Computed values

formula & case & functional & remark & result \\
\hline
aqueous-phase reaction ScCl$_2$(H$_2$O)-NHSc(OH)$_2$(H$_2$O) + H$_2$O$_2$ breaking the Sc-N bond but not the O-O bond of H$_2$O$_2$ (cluster model of ScN) & 3 added explicit waters, c(etchant) = 1 mol/L, via initial addition of the new group to the metal & LC-ωPBE-D3(BJ)/SMD//B3LYP-D4 & this method missed its lab check; includes the metal's uptake of water; the metal may hold too few waters; forms with a further bridge, which can be much lower, were left out & reactant-complex free energy at 25 °C, referenced to the free reactants -80.8 kJ/mol; Gibbs energy of activation Δ‡G for TS1 measured from the isolated reactants (formation of the Sc-O bond, 25 °C) -63.2 kJ/mol; Gibbs free energy of the first intermediate (bond intact, new non-water ligand on the metal) relative to the separated reactants at 25 °C -93.8 kJ/mol; Gibbs free energy of the second intermediate (bond intact, new non-water ligand on the metal) relative to the separated reactants at 25 °C -98.4 kJ/mol; Gibbs free energy change from the separated reactants to the product complex at 25 °C -166.4 kJ/mol \\
cleavage of the Si–N bond in the silicon nitride model cluster Si(NH$_2$)$_2$(OH)-NH$_2$ by aqueous HF$_2$⁻ in the presence of NH$_4$⁺ & extra explicit H2O: 3, etchant: 1 mol/L, preassociated, mechanism: associative & PBE0-D3(BJ)/SMD//B3LYP-D4 & this method missed its lab check & reactant-complex free energy at 25 °C, referenced to the free reactants -12.2 kJ/mol; Gibbs energy of activation Δ‡G for TS1 measured from the isolated reactants (formation of the Si-F bond, 25 °C) 14.9 kJ/mol; ΔG of the adduct intermediate with respect to the separate reactants at 25 °C -36.2 kJ/mol; ΔG$_{TS2}$ relative to the free reactants (Si-N breaking, T = 25 °C) -16.0 kJ/mol; Gibbs free energy change from the separated reactants to the product complex at 25 °C -93.2 kJ/mol \\
the aqueous oxidation of the Si-Si bond of SiH-Si at a corner of a ten-atom cage cut from silicon and capped with H, as on a (111) face (a cluster model of silicon) by H2O2 with HCl & 3 further explicit waters, etchant at 1 mol/L, its parts already together, one-step oxidation & r2SCAN-D4/SMD//B3LYP-D4 & this method missed its lab check & reactant-complex free energy at 25 °C, referenced to the free reactants 34.3 kJ/mol; transition-state Gibbs free energy relative to separated reactants, formation of 2 Si-O bonds with Si-Si and O-O cleavage and 2 H transfers at 25 °C 103.8 kJ/mol; Gibbs free energy change from the separated reactants to the product complex at 25 °C -429.6 kJ/mol \\
wet-chemical Ge-H bond oxidation by aqueous H$_2$SO$_5$ in a Ge(SiH$_3$)$_3$-H cluster representing SiGe & 3 extra explicit H2O, preassociated etchant at 1 mol/L, concerted oxidation & LC-ωPBE-D3(BJ)/SMD//B3LYP-D4 & this method missed its lab check & reactant-complex free energy at 25 °C, referenced to the free reactants 34.2 kJ/mol; relative Gibbs free energy of the TS (separated reactants = 0, 25 °C, forms Ge-O and H-O, breaks Ge-H and O-O, transfers 2 H) 138.5 kJ/mol; Gibbs free energy change from the separated reactants to the product complex at 25 °C -368.0 kJ/mol \\